compound & symmetry & system & method & remark & ballistic conductance per unit width [G₀/nm] & Sharvin conductance per unit area [×10¹⁵ S/m²] & ballistic conductance per area normalized to the bulk value & conductivity normalised by its bulk value at the same constant τ & ballistic conductance normalized to the clean-film value in the same crystallographic direction \\
\hline
Ru & P63/mmc & free-standing 1.71 nm thick (0001) film, 8 atomic layers, with 7.9 N atoms/nm² adsorbed in an ordered layer on the top face, 300 K, current along [11-20] & RPBE on rescaled r²SCAN geometries & not checked against measurements & 25.7 & 1.15 & 0.804 & 0.550 & 0.774 \\